Computed values

## calcium indate (space group Fd$\bar{3}$m)
r2SCAN+rVV10 results
magnetization M: 0.00 Bohr magnetons per atom

## Al$_5$C$_3$N (space group P6$_3$mc)
hybrid DFT (HSE06) results
calculated direct band gap: 2.45 eV

## Nd$_2$OsSi$_2$ (space group C2/m)
r2SCAN+rVV10 results
remark: 4f moments left out; the magnetic order is undecided
site magnetic moment (max.): 0.11 μB
magnetization: 0.04 T
absolute DOS spin polarization at E$_F$: 42 %

## Pd$_2$Au$_5$ (space group C2/c)
DFT (r2SCAN) results
formation energy from the elements: -0.08 eV/atom

## Al2GeS (space group I-42d)
hybrid DFT (HSE06) results
calculated direct band gap: 2.13 eV
calculated fundamental gap including spin–orbit effects: 1.76 eV

## Sb2TeSe2 (space group R3m)
r2SCAN+rVV10 results
calculated VBM–CBM gap: 0.55 eV

## (201)-oriented KYC$_8$O$_8$ surface (space group P4/mcc)
DFT (r2SCAN) results
remark: perhaps lowered by a distortion
specific surface energy: 0.70 J m-2

## (110)-oriented ScNi$_4$Si surface (space group Cmmm), spin-restricted
DFT (r2SCAN) results
specific surface energy: 2.09 J m-2

## silicon nitride imide (space group Cmc2$_1$)
diffusion Monte Carlo on cohesion (with LDA's fixed nodes, against r2SCAN) results
DMC correction to E$_{coh}$: 0.05 eV/atom

## Sb2TeS2 (space group C2/m)
r2SCAN+rVV10 results
formation energy from the elements: -0.22 eV/atom

## BaSc$_2$Te$_4$ (space group Pnma)
r2SCAN+rVV10 results
formation energy from the elements: -1.67 eV/atom

## Heusler Ni2MnGe (space group Fm-3m)
DFT (r2SCAN) results
average volume per atom: 12.0 Å³/atom

## (110)-oriented FeZrTaO$_6$ surface (space group P4$_2$nm)
r2SCAN+U results
specific surface energy: 0.95 J m-2

## BaZnO2 (space group P3121)
DFT (r2SCAN) results
volumetric mass density: 5.79 g/cc
decomposition energy (negative if stable): -11 meV per atom
cohesive energy: 4.54 eV/atom

## ScPd$_5$Al$_2$ (space group I4/mmm)
DFT (r2SCAN) results
modulus of elasticity in shear: 73 GPa
Young modulus: 189.7 GPa

## (20$\bar{2}$1)-oriented CrOs$_3$ surface (space group P6$_3$/mmc)
DFT (r2SCAN) results
vacuum work function: 5.01 eV